Computed values

Task: estimate the r²SCAN on r²SCAN+rVV10 geometries result for an O atom (bonded to N, and to Ga of the surface) of intact adsorbed N2O on clean GaN(10-10) slab (at a coverage of 1.01/nm²).
Answer: Bader charge of O (ground state) -0.74 e, Bader charge of O (with the core hole, counting its charge) -0.44 e and adsorbate's gain of Bader electrons with the core hole (which overstates the charge transfer) 0.42

Task: estimate the PBEsol on HSE06 geometries result for a Ga vacancy with added 3 H (charge 0; 3.0 Å into the amorphous InGaZnO4 from the interface; nearest its centre are H at 1.3 Å, O at 1.7 Å and Ga at 1.8 Å) in a stack of bilayer of a-SiO<sub>2</sub> on top of a-InGaZnO<sub>4</sub> (remark: atoms' shifts narrowly missed their lab check; one small model of the interface; includes a wider rearrangement of the stack; an unsure alignment; atoms move off their sites).
Answer: initial-state In 3d binding-energy shift caused by the defect (one atom 2.7 Å from the defect's centre) 0.31 eV, initial-state Ga 2p binding-energy shift caused by the defect (one atom 2.8 Å from the defect's centre) -0.39 eV, initial-state In 3d binding-energy shift caused by the defect (one atom 2.9 Å from the defect's centre) 0.00 eV, initial-state Ga 2p binding-energy shift caused by the defect (one atom 3.5 Å from the defect's centre) -0.18 eV, initial-state O 1s binding-energy shift caused by the defect (one atom 3.6 Å from the defect's centre) -0.30 eV and initial-state Zn 2p binding-energy shift caused by the defect (one atom 3.6 Å from the defect's centre) 0.56 eV

Q: What does RPBE//rev-vdW-DF2 give for *CH<sub>3</sub>CH(CH<sub>3</sub>)OH → *CH<sub>3</sub>C(CH<sub>3</sub>)OH + *H on PF<sub>3</sub>*-precovered Mo(110), 3.6 PF<sub>3</sub>* nm⁻² (surface cell area 1.12 nm²) (remark: any barrier to entering the layer is left out)?
A: The energy of the transition state relative to the gas-phase reactant is 1.16 eV.

Q: What does r2SCAN give for an O atom (bonded to 2 Ga and 1 Zn; 3.99 Å from the defect) at interstitial H (charge -1; as a hydroxyl; nearest metals Ga at 2.3 Å, Ga at 2.5 Å, Ga at 2.6 Å, Zn at 2.7 Å and Ga at 2.9 Å) in amorphous Ga-Zn-O with Ga:Zn = 5:1 (remark: not checked against measurements; a learned potential made the glass; metals trap two of the electrons; without the cell's charged background, about 0.2 eV higher per unit of positive charge; with the core hole its sign may differ)?
A: The initial-state O 1s binding-energy shift (relative to its element's mean in the defect-free film) is -0.13 eV and the initial-state O 1s binding-energy shift (relative to the same atom without the defect) is 0.06 eV.

Task: estimate the DD-PBE0 on HSE06 geometries result for a Ca–Li defect pair (Ca<sub>Hf</sub>–Li<sub>i</sub>) in m-hafnium oxide (charge 0, spin 1/2, about C1 symmetry, nucleus: O with 3 Hf at 2.11 to 2.15 Å and 1 O at 2.29 Å, 2.29 Å from the atom with the most spin) (remark: this charge is never the stable one).
Answer: isotropic ¹⁷O hyperfine coupling a -54.3 MHz, axial ¹⁷O hyperfine coupling b (A∥ = a + 2b) -62.7 MHz, quadrupole coupling eQVzz/h of ¹⁷O -6.17 MHz and net spin on the atom (in its Voronoi cell) 0.385 electrons

Q: What does r²SCAN on HSE06 geometries give for a B–Be defect pair (B<sub>N</sub>–Be<sub>B</sub>) in h-boron nitride (at the measured lattice, charge 0, spin 1/2, about Cs symmetry, nucleus: N with 3 B at 1.45 Å, 3.3 Å from the atom with the most spin)?
A: The quadrupole coupling eQVzz/h of ¹⁴N is 0.04 MHz and the net spin on the atom (in its Voronoi cell) is 0.014 electrons.

Task: estimate the TASK result for a vacant arsenic site near the boundary between the Al<sub>2</sub>O<sub>3</sub> overlayer and gallium-terminated GaAs(001) (at 4.7 Å into GaAs off interface 1, the cation-terminated GaAs (001) upper face bordering Al<sub>2</sub>O<sub>3</sub>, with bonds to 4 Ga) (remark: one site in one model; the same calculation in HSE06 missed its lab check).
Answer: effective correlation energy U (charge +1) 1.22 eV and effective correlation energy U (charge 0) 0.09 eV

Q: What does ωB97X-D3(BJ) give for gaseous Ti(GeH2Br)Br3?
A: The dipole moment is 3.14 D.

Q: What does harmonic transition-state theory on optB88-vdW//rev-vdW-DF2 give for the reaction Ir(MeCp)(chd)* → Ir(cyclo[CH2CHCHCHCHCH])(MeCp)* + H* on Ir(211) precovered with 7.7 O per nm² (1.82 nm² cell, chd: 1,3-cyclohexadiene) (remark: the same calculation in rev-vdW-DF2 missed its lab check on clean surfaces' barriers; the barrier may be far too high, as the path may not begin at the reactant's lowest pose; may be too fast, as any rise to the separated fragments isn't counted)?
A: The log10 of the reaction probability per collision from the gas (300 °C, if the layer doesn't block it) is 0.0.

Q: What does r2SCAN give for TiN (Fm-3m) (in shear on (111) along [11-2], other stresses relaxed) (remark: past the first instability in r2SCAN)?
A: The strain normal to the plane (at 17.5% shear strain) is 2.9 %, the strain normal to the plane (at 21% shear strain) is 4.0 %, the strain normal to the plane (at 24.5% shear strain) is 5.3 %, the strain normal to the plane (at 28% shear strain) is 6.6 %, the strain normal to the plane (at 31.5% shear strain) is 8.2 % and the strain normal to the plane (at 35% shear strain) is 9.8 %.

Q: What does r²SCAN+rVV10 give for the band of the rock of CH3 bonded to N (mixed with the antisymmetric N-C stretch of CH3 bonded to N; the 3rd highest in wavenumber of 4 such; one mode per cell) at the reacting site after the step Ta(NMe2)5 → Ta(NMe2)4* + NMe2* on bare Ru(0001) (1.0 nm² cell) (remark: not checked against measurements; the product may have lower forms)?
A: The infrared intensity (per cell, field normal to the surface) is 0.1 km/mol.

Q: What does HSE06 give for t-phase Hf<sub>0.5</sub>Zr<sub>0.5</sub>O<sub>2</sub> (P42/nmc) doped with 3.12% La (cation-site basis) and 1.56% H (anion-site basis) (zero stress, one Zr<sub>16</sub>Hf<sub>15</sub>LaO<sub>63</sub>H special quasirandom structure (SQS)) (remark: not checked against measurements)?
A: The shortest edge of the pseudocubic cell is 5.087 Å, the middle edge of the pseudocubic cell is 5.093 Å and the longest edge of the pseudocubic cell is 5.212 Å.